At the r2SCAN+rVV10 level, the (105) tetragonal Tl-Pb-Bi compound Tl2PbBi2 surface (I4mm) shows a surface energy of 0.37 J m-2.

At the r2SCAN+rVV10 level, Dy9S8F11 (C2/m) shows a theoretical density of 7.56 g/cm³ and a formation energy ΔEcp relative to the most competing phases of 35 meV/atom.